When monoclinic NiPt2CoSi4 (Pm, #6) (+1.5% biaxial strain parallel to (001)) is calculated with DFT (PBEsol), the volume is 13 Å³ per atom.